First-principles data

Formula & Space group & Case & Theory & Remark & Result \\
\hline
Fe_Mo–V_S complex in free-standing monolayer 2H-MoS2 & - & - & rev-vdW-DF2 & not checked against measurements & binding energy of the complex (neutral defects, positive = bound) 1.42 eV \\
cleavage of the Si–N bond of the silicon nitride cluster model Si(NHSiH3)3-NH2 by HCl in aqueous solution & - & associative route in 1 M pre-associated etchant with 3 extra explicit solvent waters & LC-ωPBE-D3(BJ)/SMD//B3LYP-D4 & this method missed its lab check; the change with temperature is unreliable; ωB97M-V's Si-N barriers are far below those from measured etch rates & log10 of the Eyring rate constant per bond (s⁻¹) at 80 °C and 1 M preassociated etchant 3.9 \\
gas-phase reaction BiMe2(SMe) → BiMe2 + SMe & - & - & PBE0-D3(BJ) & - & Bi-S bond length to the leaving ligand in the reactant 2.518 Å; summed Wiberg-Mayer bond order to the departing ligand 0.93; relaxed force constant of the cleaved bond, before cleavage 159 N/m; QTAIM charge of the leaving ligand in the reactant -0.40 e; bond snapping energy (electronic, unrelaxed fragments) 245 kJ/mol \\
AlH2(N(CH3)2)/W(110) & - & - & r²SCAN+rVV10//rev-vdW-DF2 & the same calculation in rev-vdW-DF2 missed its lab check & E_ads (negative if bound) -3.97 eV; formation energy relative to Al(s), CH4(g), NH3(g) and H2(g) -1.22 eV \\
reaction W(N2)⁺(g) → W⁺(g) + N2(g) & - & - & ωB97M-V//ωB97X-D3(BJ) & not checked against measurements; includes a large, rough spin-orbit shift & energy of dissociation at 0 K 1.21 eV \\
isolated slab of 4 cation layers cleaved from bulk rutile SnO2 (P42/mnm) along the (101) plane & - & uncovered surfaces & r²SCAN+rVV10 & not checked against measurements & specific surface energy (mean of both faces) 1.92 J m-2; relative energy with respect to the bulk rutile phase (P42/mnm) 816.0 meV per cation; absolute value of the vacuum-level discontinuity across the film 0.00 eV \\
gas-phase dissociative ionization e⁻ + PH2(iPr) → PH(iPr) + H⁺ + 2 e⁻ & - & - & ωB97M-V//ωB97X-D3(BJ) & not checked against measurements & thermochemical threshold at 0 K 16.91 eV \\
Al1 Ti1 & P4/mmm & neutral V_Al, Δμ_Al = 0 relative to the pure element & RPBE on rescaled r²SCAN geometries & not checked against measurements; run without spin, though r2SCAN would give the crystal moments & E_form 2.72 eV \\
Ru(0001)-supported Ni6 cluster & - & most stable 3D or vertical isomer & r²SCAN+rVV10 & - & min. d(Ni–Ni), intracluster 2.25 Å; minimum distance to surface Ru atoms 2.39 Å; overall charge state of the cluster from Bader charge analysis 0.18 e; sum of the Hirshfeld spin moments of the cluster atoms 4.9 μ_B; E_adh (vs. isolated cluster at its as-adsorbed geometry, positive if bound) 12.71 eV \\
gaseous Pd(CO)3 & - & name: tricarbonylpalladium & B2GP-PLYP-D3(BJ)//ωB97X-D3(BJ) & not checked against measurements & VIE 9.38 eV; first adiabatic ionization energy 8.56 eV; vertical electron affinity 0.66 eV; EA (adiabatic) 0.87 eV; vertical detachment energy of the anion 0.93 eV \\
the hcp Ru(0001) / Al3-terminated C15 Al2La(111) junction & - & listed from the bottom up, matched at 13:3 surface cells, strained by up to 1.1%, each crystal's close-packed rows turned from the last one's by 16° & r²SCAN & an idealized interface & net sheet charge density of the lower Ru (Bader partitioning) -9.9 e/nm²; areal net Bader charge of the upper Al2La 9.9 e/nm² \\
Mo2 N1 & I4_1/amd & random distribution of O on the N sublattice, 3.1 defects per 100 lattice sites, i.e. 9% of the N sublattice & PBEsol & the perfect host distorts too; even the perfect host changes shape in PBEsol, so it may not keep this structure & RMS atomic displacement from lattice sites 0.10 Å; largest principal strain against the perfect crystal at equal volume (in any cell, uncertain by up to 2 points) 0.5 % \\
clean TiN(100) surface & - & C atom (bonded to 3 H and O) of intact adsorbed SiMe3(OMe), 0.86 nm⁻² coverage & RPBE ΔSCF on r²SCAN+rVV10 geometries & its lab check passed, but had no case like this; the hole is probably overscreened in this small cell & binding energy of the C 1s photoemission line (zero at the Fermi level, calibrated using one measured line) 287.59 eV \\
amorphous oxide with a metal composition of In:Ga:Zn = 10:1:1 & - & 105 O atoms, non-defective cell, melt-quench realization 4 & LAK on r²SCAN geometries & such values missed their lab check; a learned potential made the glass & average absolute nuclear quadrupole coupling constant C_Q of ¹⁷O across all sites 2.94 MHz; mean absolute ¹⁷O C_Q of the 40 OM3 sites (M = metal) 4.34 MHz; mean absolute ¹⁷O C_Q of the 65 OM4 sites (M = metal) 2.08 MHz \\
4H-SiC & P6_3mc & Cl_C, 4H polytype, charge 0, spin 1/2, on the hexagonal site of C, about Cs symmetry, nucleus: Si with 3 C at 1.83 Å, 1 Cl at 2.51 Å and 3 Si at 2.63 to 2.64 Å, with the most spin & PBEsol on HSE06 geometries & the isotropic part lacks core polarization & ²⁹Si isotropic hyperfine coupling constant -131 MHz; axial spin-dipolar term b of the ²⁹Si A-tensor (A∥ = a_iso + 2b) -39.9 MHz \\
Si & - & N_Si, neutral, off-center N, 1 unpaired electron & PBEsol (partly with r²SCAN force constants) + T-matrix and Boltzmann transport & the same calculation in r2SCAN missed its lab check; leaves out scattering by the defect's spin or reorientation; from a small supercell, whose images affect the defect strongly; sensitive to a small gap between the defect's levels & kL (300 K, defect conc. 1e17 cm⁻³) 131 W/m·K; phonon thermal conductivity at 300 K and a defect density of 1 × 10¹⁸ cm⁻³ 129 W/m·K; κph (T = 300 K, n_def = 1 × 10¹⁹ cm⁻³) 113 W/m·K; κL at 300 K with 1 × 10²⁰ defects/cm³ 68.6 W/m·K; lattice thermal conductivity at 300 K for a defect concentration of 1 × 10²¹ cm⁻³ 26.6 W/m·K \\
unsupported (100) nanosheet comprising 6 cationic layers of orthorhombic Pbcn-Hf0.5Zr0.5O2 & - & clean film at a biaxial strain of -1.5%, Hf planes alternating with Zr planes, indexed to a 4.9 × 5.7 × 5.2 Å bulk cell & r²SCAN on r²SCAN+rVV10 geometries & not checked against measurements & relative energy of the identically strained bulk counterpart (unstrained monoclinic P21/c bulk taken as zero) 120.8 meV per cation \\
cyclo-[CH2CH2CH2CH2CH] on Si-terminated NbSi2(10-12) & - & - & rev-vdW-DF2 & - & Bader net charge Q_ads -0.65 e; work-function difference between the surface with and without the adsorbate, one adsorbate per 1.53 nm² -0.48 eV; largest harmonic frequency of the adsorbed species 3001 1/cm \\
product complex of the gas-phase silylation ScCp2Cl + SiH4 → Sc(SiH3)Cp2 + HCl & - & singlet state & ωB97X-D3(BJ) & - & length of the Sc–Cl bond that is cleaved in the reaction 2.78 Å; Sc–Cl Mayer BO (bond cleaved in the reaction) 0.39; length of the H–Si bond that is cleaved in the reaction 2.39 Å; H–Si Mayer BO (bond cleaved in the reaction) 0.06; Sc-Si internuclear distance for the bond formed in going from reactants to products 2.71 Å; Mayer bond order (MBO) of the Sc–Si bond created during the reaction 0.81 \\
pristine (001) facet of monoclinic-phase WO3 & - & ordered monolayer of the thiol C12H23F3S (R-SH → RS* + H*, R = 12,12,12-trifluorododecyl, H* on a surface anion) & optB88-vdW on rev-vdW-DF2 geometries & this kind of calculation missed its lab check; at one density or more, protons moved, so the layer isn't quite the equation's product & most favorable packing density by energy per molecule (1.84 or 3.69) 3.69 molecules/nm² \\
Cu on the W site at the (103)[010] symmetric tilt grain boundary in C11b WSi2 & - & solute replacing W at the GB plane, 1.00 nm² of boundary per solute atom & r²SCAN & not checked against measurements & solute segregation energy, referenced to a substitutional site in bulk WSi2 (negative values favour segregation) 0.14 eV \\
gas-phase dissociative electron attachment e⁻ + SiH2(nBu) → SiH2 + nBu⁻ & - & - & B2GP-PLYP-D3(BJ)//ωB97X-D3(BJ) & not checked against measurements & thermochemical threshold at 0 K 2.75 eV \\
amorphous oxide with a metal composition of In:Ga:Zn = 4:2:3 & - & O atom (bonded to 1 In, 2 Ga and 1 Zn; 2.51 Å from the defect) at an O vacancy holding two H (charge 0; as two H on metals; the missing O was bonded to 2 In and 2 Ga; nearest metals Ga at 1.7 Å, Ga at 2.2 Å, In at 2.4 Å, In at 2.4 Å and Zn at 3.6 Å) & r²SCAN & not checked against measurements; a learned potential made the glass; with the core hole its sign may differ & O 1s binding energy shift without final-state effects, relative to the O average in the defect-free film 0.41 eV; initial-state ΔBE(O 1s) vs. the same atom without the defect -0.02 eV \\
wurtzite-type ZnO with magnesium substituted on 66.7% of the cation sites & - & zero stress, single Mg32Zn16O48 SQS, monodomain state & r²SCAN & not checked against measurements & second-order elastic constant C11 205 GPa; second-order elastic constant C12 111 GPa; second-order elastic constant C13 100 GPa; second-order elastic constant C33 167 GPa; second-order elastic constant C44 52 GPa \\
Au & - & J ∥ [1-10] on (110), single crystal, Fuchs-Sondheimer-type diffuse surfaces with p = 0 & r²SCAN + a Boltzmann size-effect model & - & resistivity at 295 K for a film thickness of 5 nm 10.9 micro-ohm cm; resistivity at 295 K for a film thickness of 10 nm 7.04 micro-ohm cm; resistivity at 295 K for a film thickness of 20 nm 4.94 micro-ohm cm \\
As diffusion along the Σ5 (310)[001] symmetric tilt grain boundary in fcc Cu & - & - & PBEsol & the same calculation in r2SCAN missed its lab check & migration energy of the As–vacancy pair on Cu sites along [001] 0.69 eV; migration energy of the As–vacancy pair on Cu sites along [1-30] 0.92 eV; arsenic interstitial or interstitialcy migration barrier in the [001] direction 0.52 eV; arsenic interstitial or interstitialcy migration barrier in the [1-30] direction 0.87 eV \\
a-InGaZnO4 at a low density of 5.53 g/cm³ & - & Ga atom (bonded to 4 O; 3.01 Å from the defect) at an O vacancy holding one H (charge -1; as H on metal; the missing O was bonded to 4 In; nearest metals In at 1.9 Å, In at 2.0 Å, In at 2.5 Å, In at 2.7 Å and Ga at 3.6 Å) & r²SCAN & such values missed their lab check; a learned potential made the glass; metals trap two of the electrons, and in HSE06 such forms are almost never as stable as charge +1; includes a lasting rearrangement of the glass & nuclear quadrupole coupling constant C_Q of ⁷¹Ga 11.6 MHz; quadrupole asymmetry parameter η 0.86 \\
amorphous Ti37Al27C36 with one added Ir atom & - & optimized from starting points in the largest free-volume pockets, avg. over sites & RPBE on r²SCAN geometries & not checked against measurements; a learned potential made the glass & solution energy with bulk iridium as the reference state -1.36 eV \\
CH3CH2CH3 adsorbed on Si-terminated NiSi2(111) & - & - & rev-vdW-DF2 & - & ΔZPVE on adsorption 0.01 eV; Bader net charge Q_ads -0.04 e; work-function difference between the surface with and without the adsorbate, one adsorbate per 1.15 nm² -0.09 eV; largest harmonic frequency of the adsorbed species 2999 1/cm \\
amorphous SiO2 surface with an OH density of 4.1 nm⁻² & - & reaction O-H* + AlMe2(OiPr) → O-AlMe(OiPr)* + CH4 (first ligand exchange), 1.45 nm² supercell & transition-state theory on ωB97M-V//r²SCAN+rVV10 with a CCSD(T) cluster correction & r2SCAN+rVV10 missed its lab check on barriers; one patch of a glass that a learned potential made; the reference surface relaxed to a lower form & log10[k(100 °C)/s⁻¹], starting from the adsorbed state 1.8; log10[k(200 °C)/s⁻¹], starting from the adsorbed state 4.0; log10[k(300 °C)/s⁻¹], starting from the adsorbed state 5.5; log10[k(400 °C)/s⁻¹], starting from the adsorbed state 6.5 \\
aqueous wet-etch step in which water breaks the Si-Cl bond of the post-halogen-etch silicon model cluster SiH2(SiH3)-Cl & - & microsolvated by 3 additional waters, in pure water, associative channel & PBE0-D3(BJ)/SMD//B3LYP-D4 & this method missed its lab check; no saddle was found, so a constrained structure stands in for it & relative Gibbs energy of TS1 (Si-O formation, 25 °C, separated reactants taken as zero) 24.4 kJ/mol \\
Ag & Fm-3m & freestanding 1.23 nm (100) film, 6-layer slab & PBEsol on rescaled r²SCAN geometries & this method missed its lab check on elements' work functions & work function 4.38 eV \\